First-principles data

[r2SCAN] USbSe4 in C2/m: energy barrier for interlayer sliding = 0.62 meV/Å^2, interlayer slip barrier (harder-to-shear interface if there are two) = 0.62 meV/Å^2
[G0W0 with spin-orbit coupling] Ca8Nb7O20(PO6)(O2)3 in P1: theoretical band gap = 5.31 eV
[HSE06] Cs8Mg4CrO4(SeO4)7·24H2O in P1: theoretical band gap = 4.84 eV
[r2SCAN+rVV10] HoNaTe2 in R-3m: shear modulus = 23 GPa, Young's modulus (Y) = 56 GPa
[r2SCAN] Ga2Ag2ZrHf in P-6m2, (11-20)-oriented surface (remark: on (11−20), N next to Hf and Zr, H to Ag, Hf and Zr): r2SCAN energy of NH3 fragments coadsorbed on neighboring sites = -2.54 eV
[r2SCAN] SnTiSc in I4/mmm: formation energy = -0.57 eV/atom
[r2SCAN] Fe64MnSi63 in Pm-3m (remark: the magnetic order is undecided): net spin moment = 0.04 Bohr magnetons per atom
[r2SCAN] Be2Dy2GeO7 in P-421m, neutral O vacancy, in the oxygen-rich limit: formation enthalpy = 4.35 eV
[r2SCAN+rVV10] Er2NBr2 in P-3m1 (remark: 4f levels left out): theoretical band gap = 0.00 eV
[r2SCAN+rVV10] Pd5Mg4Sb4 in R3m: net spin moment = 0.00 Bohr magnetons per atom
[r2SCAN] Ir4Ge5 in P-4c2, (112)-oriented surface: ΔE_ads of undissociated N2 at the r²SCAN level = -0.95 eV
[r2SCAN] LiNi4O5 in I4/m, (310) surface: surface formation energy = 1.04 J m-2
[G0W0 with spin-orbit coupling] BiAlB2O6 in C2: theoretical band gap = 6.36 eV
[r2SCAN+rVV10] ZnCdHg2S4 in I-4: shear modulus = 18 GPa, Young's modulus (Y) = 50 GPa
[r2SCAN] Bi3InZr5 in P63/mcm, (0001)-oriented surface: electron work function = 3.51 eV
[r2SCAN] GaNi31 in I4/mmm: net spin moment = 0.69 Bohr magnetons per atom